Calculations on the Ba_Hf–V_O center in monoclinic hafnium oxide (charge +1, spin 1/2, on the O site with 3 Hf at a mean 2.08 Å, about C1 symmetry, nucleus: Ba with 8 O at 2.40 to 3.35 Å, part of the defect, 2.42 Å from the atom with the most spin) with PBEsol on HSE06 geometries (remark: this charge is never the stable one) yield a C_Q(¹³⁷Ba) of -140 MHz and a local spin population from Voronoi analysis of 0.035 electrons.